DFT results

compound	symmetry	case	method	result
In₂GaBN₄	Amm2	-	PET-OMat-S (machine-learned potential)	E_form -0.05 eV/atom
Ni₂SnCuIn₂	P6̄m2	-	LDA	density of electronic states g(E) within roughly 0.2 eV on either side of the Fermi level 0.559 states/eV per atom
TiHgS₂	R3̄m	-	r²SCAN	density 5.856 g/cc; mean NN distance 2.670 Å; cell length a 3.407 Å; cell length c 26.45 Å; Ti-site bond length averaged over the 6 nearest neighbours 2.424 Å
LiAgIn₂Se₄	I4̄	-	PBE0	theoretical band gap Eg 2.43 eV
LaPdPtGe₂	C2	-	GGA-PBEsol	theoretical band gap Eg 0.00 eV
pyrite-type ruthenium diselenide	-	-	r2SCAN+D3(BJ)	G_VRH 106.5 GPa; isotropic Young's modulus in the Voigt–Reuss–Hill (VRH) scheme 260.4 GPa; single-crystal elastic constant C11 348.0 GPa; single-crystal elastic constant C12 60.02 GPa; single-crystal elastic constant C44 86.93 GPa
Sn₃Ga	Pm3̄m	cell parameters taken from Cu₃Ga	r²SCAN	Voigt-Reuss-Hill Poisson ratio ν_VRH 0.460
MgTiRh4Zn2	P4/mmm	P4/mmm order with 100% unlike pairs	GGA-PBEsol	density of electronic states g(E) within roughly 0.4 eV on either side of the Fermi level 0.425 states/eV per atom